With r²SCAN+rVV10, we obtain for the (102) surface of Cu3GeS4 (I-42m) an electron work function of 5.49 eV.

With DFT-r2SCAN, we obtain for Al4As2GeSe (I-4) a B_0 of 69 GPa.

With DFT-r2SCAN, we obtain for Ge9Si (I-4m2) a net magnetization of 0.00 μ_B/atom.

Calculations on O4S4TiZr3 (P4mm) with DFT-HSE06 yield a calculated minimum direct energy gap of 1.45 eV, a D_calc of 5.43 g/cm³ and an energy above the convex hull of competing phases of 116 meV per atom.

Calculations on the (0001) facet of CsPt2S3 (R-3m) with r²SCAN+rVV10 yield a surface formation energy of 0.24 J m-2.

With r²SCAN+U, we obtain for CoMg3O4 (R-3m) (temperature: 300) (remark: without scattering by spins) a maximum directional κ_L at 300 K from the r2SCAN+U phonon Boltzmann transport equation of 22.94 W/m·K, an average κ_L at 300 K without isotope scattering (r2SCAN+U, phonon BTE) of 21.30 W/m·K, a lattice thermal conductivity along the a axis at 300 K from the Boltzmann transport equation with r2SCAN+U of 22.94 W/m·K, a κ_lat,b (300 K, BTE, r²SCAN+U) of 22.94 W/m·K and a lattice thermal conductivity along the c axis at 300 K (BTE, r2SCAN+U) of 14.91 W/m·K.

With the Boltzmann equation for a metal (r²SCAN, scaled by Ziman's formula, with PBEsol's spin-orbit correction), we obtain for NTaW3 (P4/nmm) (spin-orbit: if heavy) a ρ_ph(77 K) from Ziman's resistivity formula of 2.42 uOhm cm.

Calculations on Cl2OSr2 (Ibam) with DFT-r2SCAN yield an average volume per atom of 24.9 A^3/atom.